DFT results

formula	space group	method	remark	energy of mixing from WMo2VS8 and WMo2VO8 in the Cm structure [meV/atom]
monoclinic WMo₂VSO₇	Cm	r2SCAN	doubtful: it includes the strain energy of another functional's geometry	34.18